DFT results

[r2SCAN+rVV10] Hf0.5Zr0.5O2, tetragonal, S.G. P42/nmc, 0% biaxial strain relative to the polar phase's (111) plane, lowest-energy orientation for this phase, one Hf16Zr16O64 SQS cell: volume per cation site = 33.31 Å³, mean in-plane stress (positive if tensile) = 0.2 GPa
[rev-vdW-DF2] CCC(ads) → C2(ads) + C(ads) on Mo(321) (remark: this method missed its lab check): activation barrier from the adsorbed reactant = 0.45 eV
[PBEsol ΔSCF on r2SCAN+rVV10 geometries] fluorinated wurtzite ZnO(10-10), with 11.9 F per nm², O atom (in CHO2; bonded to C, and to 2 Zn of the surface) of reacted HCOOH (split into CHO2 (on Zn) and H (on O)), areal coverage of 0.75 per square nanometer (remark: not checked against measurements; the surface is metastable, as it has a lower form; other products may be lower): core-level O 1s binding-energy shift (relative to O bonded to C in gaseous HCOOH) = -0.19 eV
[r2SCAN meta-GGA] amorphous Pd80Si20 with one palladium atom removed, unweighted average over sites (remark: not checked against measurements; a learned potential made the glass; sites were chosen for an easy hop of the host's atom): formation energy (against bulk Pd) = 1.36 eV